DFT results

formula & space group & method & remark & result \\
\hline
ordered TiSi$_{0.5}$Ge$_{0.5}$ & C2/m & r2SCAN+rVV10 & doubtful: it includes the strain energy of another functional's geometry & formation energy per atom -0.5 eV per atom \\
zinc-blende SiGe & F-43m & PBEsol & - & V/N 21 A^3/atom \\